monoclinic intermetallic Ni5Pd5Pt2 in C2/m, monoclinic by r²SCAN => magnetic moment per atom 0.57 μ_B/atom